Computed values

According to DFT (LDA), a neutral vacancy on the Mg sublattice in magnesium oxide (calculated in a cell of 54 atoms) (remark: doubtful: the moment doesn't fit the electron count, so bands are partly filled on this k-mesh) has a net spin moment of the cell of 1.784 μB and a largest spin moment on one atom of 0.141 μB.